Computed values

formula	case	functional	remark	O–O bond distance [Å]	ω_max of the defect (harmonic, host fixed) [1/cm]	mean Bader atomic charge QB of the specified O atoms [e]
O interstitial defect in amorphous InGaZnO₄, cooling rate = 3 K/ps	charge 0, as a peroxide ion, with O bonded to Ga at 1.89 Å, In at 2.19 Å, and O bonded to Zn at 1.96 Å, In at 2.25 Å, Ga at 2.33 Å	DFT-r2SCAN	a learned potential made the glass	1.496	859	-0.71
interstitial O₂ molecule in a-GaZnO with Ga:Zn = 5:1	charge -1, as a superoxide ion, with O bonded to Ga at 2.09 Å, and O bonded to Ga at 2.20 Å	DFT-r2SCAN	a learned potential made the glass	1.323	1179	-0.40
interstitial O₂ molecule in a-InZnO with In:Zn = 5:1	charge -1, as a superoxide ion, with O bonded to In at 2.40 Å, In at 2.47 Å, and O bonded to In at 2.39 Å	DFT-r2SCAN	a learned potential made the glass	1.326	1158	-0.43
self-trapped-hole peroxide state (q = +2) in a-In-Ga-Zn-O with In:Ga:Zn = 10:1:1	charge +2, as a peroxide ion, with O bonded to Zn at 1.93 Å, In at 2.23 Å, and O bonded to In at 2.19 Å, In at 2.31 Å	DFT-r2SCAN	a learned potential made the glass; the holes would rather be in the valence band	1.488	847	-0.70
peroxide defect formed by hole self-trapping (charge state +2) in a-Ga₂O₃	charge +2, as a peroxide ion, with O bonded to Ga at 1.95 Å, Ga at 2.02 Å, and O bonded to Ga at 1.90 Å, Ga at 2.06 Å, Ga at 2.28 Å	DFT-r2SCAN	a learned potential made the glass	1.487	891	-0.72
interstitial O₂ in a-InGaZnO with In:Ga:Zn = 1:1:2	charge -1, as a superoxide ion, with O bonded to Zn at 2.09 Å, and O bonded to Zn at 2.09 Å, Zn at 2.48 Å	DFT-r2SCAN	a learned potential made the glass	1.328	1159	-0.40
interstitial O in amorphous In-Ga-Zn oxide (In:Ga:Zn = 2:1:1)	charge 0, as a peroxide ion, with O bonded to Zn at 2.09 Å, Zn at 2.13 Å, In at 2.36 Å, and O bonded to Ga at 1.95 Å, Zn at 2.08 Å, In at 2.36 Å	DFT-r2SCAN	a learned potential made the glass	1.509	852	-0.72
interstitial O₂ in a-InGaZnO with In:Ga:Zn = 1:2:1	q = 0, molecular O₂ (S = 1), no metal–O bonds	DFT-r2SCAN	a learned potential made the glass	1.213	1528	-0.07